transition-state theory on r²SCAN+rVV10 (no better than guessing on published processes) predicts that the initial uptake of tricarbonyl(trimethylenemethane)ruthenium after the inhibitor pyrrole (100 Pa; a layer with a one-molecule gap in each cell wherever it stays) on bare TiN(100) versus amorphous Si3N4 with 4.3 NH2 and 4.3 NH per nm² (precursor at 10 Pa) (remark: this method missed its lab check on sticking probabilities; first steps on ideal surfaces, not a film's selectivity; one patch of a glass that a learned potential made; the limits are for a further step that takes 1 s or no time; the slab has a lower form; this approach missed its lab check on selectivity; uptake on Si3N4 is rough; uptake on TiN(100) is rough) has a lower limit of log10 of the uptake rate on TiN(100) over that on Si3N4 (150 °C) of -1.1, a lower limit of log10 of the uptake rate on TiN(100) over that on Si3N4 (250 °C) of -0.9, a lower limit of log10 of the uptake rate on TiN(100) over that on Si3N4 (350 °C) of -0.8, a upper limit of log10 of the uptake rate on TiN(100) over that on Si3N4 (150 °C) of 13.8, a upper limit of log10 of the uptake rate on TiN(100) over that on Si3N4 (250 °C) of 8.7 and a upper limit of log10 of the uptake rate on TiN(100) over that on Si3N4 (350 °C) of 7.3.